| Compound | Space group | Method | Remark | E<sub>f</sub> [eV atom⁻¹] |
|---|---|---|---|---|
| Sr2InBi5 | I4/mmm | r²SCAN | - | -0.47 |
| carbon diselenide (CSe<sub>2</sub>) | R-3c | HSE06+D3(BJ) | doubtful: it includes the strain energy of another functional's geometry | 0.80 |
| GaLuY<sub>6</sub>O | F-43m | LDA | doubtful: it includes the strain energy of another functional's geometry | -0.76 |
| Sn<sub>4</sub>PbCa | Immm | r²SCAN | - | -0.18 |